DFT results

lanthanum copper oxide (LaCuO2) (space group #194) was studied in DFT (r2SCAN), where its mean linear thermal expansion coefficient at 300 K within the full quasi-harmonic approximation (r2SCAN) equals 3.4 10⁻⁶/K, its absolute ratio of negative- to positive-Grüneisen mode contributions to thermal expansion at 300 K, calculated with r²SCAN equals 48 %, its min. directional CLTE (r2SCAN, 300 K) equals 3.1 10⁻⁶/K and its largest principal thermal expansion coefficient at 300 K calculated with r2SCAN equals 3.6 10⁻⁶/K.
magnesium tantalum oxide (Mg6TaO8) (space group #67) was studied in DFT (r2SCAN), where its calculated VBM–CBM gap equals 0.66 eV.
Within DFT (r2SCAN), rubidium lithium gallium fluoride (Rb2LiGaF6) (space group #225) is found to have a mass density of 4.42 g/cm^3, an energy above the convex hull of competing phases of 9 meV atom⁻¹ and a cohesion energy of 4.18 eV atom⁻¹.
Within DFT (r2SCAN), lithium calcium vanadium oxide (LiCaVO4) (space group #82) is found to have a heat of formation of -2.84 eV atom⁻¹.
Mn2BPN4 (space group #82) was studied in DFT (r2SCAN), where its maximum local moment m_max equals 3.78 μ_B, its Js equals 0.00 T and its E(lowest non-FM order) − E(FM) equals -394 meV per magnetic atom.
GaAlGe2Si4Te2 (space group R3m) was studied in hybrid DFT (HSE06), where its HSE06 conduction-band complexity factor equals 10.7, its me* (HSE06, lightest direction) equals 0.27 mₑ, its me* (HSE06, heaviest direction) equals 1.72 mₑ, its HSE06 minimum direct CB1–CB2 splitting near the CBM equals 0.09 eV, its assured HSE06 conduction-band complexity factor equals 10.7 and its assured HSE06 electron DOS effective mass equals 1.83 mₑ.
Within hybrid DFT (HSE06), yttrium carbide (Y4C3) (space group #220) is found to have a calculated lowest direct bandgap of 1.15 eV, a mass density of 5.35 g/cm^3 and an energy above the convex hull of competing phases of 61 meV atom⁻¹.
Within r2SCAN+U, lithium molybdenum oxide (LiMoO2) (space group #12) is found to have a heat of formation of -2.06 eV atom⁻¹.